DFT results

rock-salt PbS | HSE06 | theoretical smallest direct gap: 0.976 eV [lab value: smallest direct gap = 0.41 eV (rocksalt, 300 K, direct)]
GaTeCl [Pnnm], sheet, 1 layer | PBE0@PBE | theoretical smallest direct gap: 3.968 eV